DFT results

r²SCAN predicts that an In atom (bonded to 6 O; 3.62 Å from the defect) at interstitial H (charge -1; as a hydroxyl; nearest metals Ga at 2.3 Å, Ga at 2.4 Å, Ga at 2.7 Å, Zn at 2.7 Å and Zn at 2.7 Å) in amorphous InGaZnO4 (remark: such values missed their lab check, which had only other elements; a learned potential made the glass; the structure isn't a minimum in HSE06; it may ionize in a larger cell; metals trap two of the electrons, and in HSE06 such forms are almost never as stable as charge +1; includes a lasting rearrangement of the glass) has a quadrupole coupling C_Q of ¹¹⁵In of -184 MHz and a field-gradient asymmetry η of 0.86.